DFT results

- gas-phase ion-pair formation e⁻ + TiF3(NMe2) → TiF2(NMe2)⁺ + F⁻ + e⁻: PBE0-D3(BJ)//ωB97X-D3(BJ) (remark: not checked against measurements) thermodynamic threshold energy at 0 K 9.97 eV
- oxygen vacancy near the a-HfO$_2$/a-InGaZnO$_4$ interface, 6.3 Å from interface 1 on the amorphous InGaZnO$_4$ side: HISS (remark: one site in one model; the glass itself may hold the carrier; a nearby site is lower; a lower state of another sort isn't counted; includes a wider rearrangement of the stack; a lower structure may be missing; the same calculation in HSE06 missed its lab check) thermodynamic charge-state transition energy (+2/0) measured from the valence band top of amorphous InGaZnO$_4$ 2.94 eV